Formula, Case, Theory, Remark, Quadrupole coupling C_Q of ¹⁷O [MHz], Field-gradient asymmetry η
low-density amorphous InGaZnO4 (4.75 g/cm³), "O atom (bonded to 2 In and 1 Ga at 1.81 to 2.20 Å), defect-free, quenched sample 2", DFT (r2SCAN), such values missed their lab check; a learned potential made the glass, 4.41, 0.79